pristine Mo(110), reaction CoCp2 → Co(C5H5)* + C5H5* (CoCp2 = bis(cyclopentadienyl)cobalt), 1.12 nm² supercell by r2SCAN+rVV10 (remark: this method missed its lab check on barriers; crowded by its periodic images; from a constrained structure, not a true saddle; the adsorbed molecule has a nearly broken bond) -> energy barrier with respect to the adsorbed state 1.56 eV